{"formula": "MnNiTiO4", "sg": "Imma, #74", "xc": "PBEsol", "remark": "not the ground state", "density of states within about 0.4 eV of the Fermi level [states/eV per atom]": 0.438, "spin polarisation near the Fermi level [%]": -5.29, "largest spin moment on one atom [μB]": 4.184, "energy of mixing from Ni2TiO4 and Mn2TiO4 in the Fd-3m structure [meV/atom]": -3.37}
{"formula": "Ti2W2AlC3", "sg": "P3m1", "case": "Ge substituting for Al (next to 6 Al and 6 Ti), 16.7% Ge", "xc": "PBE", "density of states within about 0.4 eV of the Fermi level [states/eV per atom]": 0.311}
{"formula": "MoReS2Te2", "sg": "Imm2, #44", "case": "As(S) defect (next to 2 Mo and 1 Re), 25% As substitution", "xc": "PBE", "remark": "doubtful: the average over energy may be far from the value at the Fermi level itself, and can even change the other way", "density of states within about 0.4 eV of the Fermi level [states/eV per atom]": 0.528}
{"formula": "Mn2Co4TlGa", "sg": "R-3m, #166", "case": "Fe(Mn) defect, 1 out of 8", "xc": "PBE", "remark": "doubtful", "density of states within about 0.4 eV of the Fermi level [states/eV per atom]": 0.730, "spin polarisation near the Fermi level [%]": 22.44}
{"formula": "NbP", "sg": "P6_3/mmc, #194", "case": "O(P) defect, 12.5% O substitution", "xc": "PBE", "density of states within about 0.4 eV of the Fermi level [states/eV per atom]": 0.426}
{"formula": "WMoGeSi3", "sg": "P4mm", "case": "neutral Si vacancy (next to 1 Ge, 1 Mo, 4 Si and 4 W), 24-atom cell", "xc": "r2SCAN", "density of states within about 0.4 eV of the Fermi level [states/eV per atom]": 0.312}
{"formula": "HfTaN2", "sg": "Amm2", "xc": "PBE", "density of states within about 0.4 eV of the Fermi level [states/eV per atom]": 0.315}
{"formula": "gray antimony (Sb)", "case": "-1% biaxial strain in the (0001) plane", "xc": "LDA", "remark": "doubtful", "density of states within about 0.4 eV of the Fermi level [states/eV per atom]": 0.215}
{"formula": "Ti2HfCN2", "sg": "Imm2, #44", "case": "Mo(Ti) defect (site 1 of 2), 1 out of 10", "xc": "optB88-vdW", "density of states within about 0.4 eV of the Fermi level [states/eV per atom]": 0.339}
{"formula": "Si4C3Ge", "sg": "Amm2", "case": "P substituting for Ge, 1 in 4", "xc": "r2SCAN", "density of states within about 0.4 eV of the Fermi level [states/eV per atom]": 0.085}
{"formula": "TaMoS3Se", "sg": "P3m1, #156", "case": "As(S) defect (site 2 of 3), 16.7% As substitution", "xc": "LDA", "remark": "doubtful", "density of states within about 0.4 eV of the Fermi level [states/eV per atom]": 0.541}
{"formula": "ordered Zr0.5Ti0.5N", "sg": "P4/mmm, #123", "case": "O(N) defect (next to 4 Ti and 2 Zr), 25% O substitution", "xc": "AM05", "density of states within about 0.4 eV of the Fermi level [states/eV per atom]": 0.520}
{"formula": "TaVN2", "sg": "P3, #143", "case": "neutral Ta(V) defect (site 1 of 3), 36-site supercell", "xc": "r2SCAN", "remark": "doubtful", "density of states within about 0.4 eV of the Fermi level [states/eV per atom]": 0.253}
{"formula": "Ge7C", "sg": "P3m1, #156", "xc": "PBE", "remark": "doubtful", "density of states within about 0.4 eV of the Fermi level [states/eV per atom]": 0.121}
{"formula": "NbMo", "sg": "Cmmm, #65", "xc": "PBE", "density of states within about 0.4 eV of the Fermi level [states/eV per atom]": 0.696}
{"formula": "TaMoCo6", "sg": "P4/mmm, #123", "xc": "r²SCAN+rVV10", "density of states within about 0.4 eV of the Fermi level [states/eV per atom]": 0.564, "spin polarisation near the Fermi level [%]": -36.68, "largest spin moment on one atom [μB]": 0.689}